Computed values

compound  space group  system  theory  remark  result
LaCrOSe2  C2/m, monoclinic  (010) surface, t_film = 5.8 Å  HSE06  -  net spin moment 0.7 Bohr magnetons per atom
RuRhAl2  Fm-3m, cubic  (110) surface, t_film = 10.5 Å  r2SCAN  -  mean nearest-neighbor separation 2.554 angstrom; slab thickness between the outermost nuclei 8.376 angstrom; shortest nearest-neighbor distance 2.536 angstrom
HgZnS2  Cm, monoclinic  -  Stillinger-Weber (force field)  without LO-TO splitting  highest-frequency Γ mode without LO–TO splitting 448 cm-1
Sc2Rh5ZnB2  P4/mbm  Se substituting for B, 1 in 8  WC  doubtful: it includes the strain energy of another functional's geometry  substitution energy 2.3 eV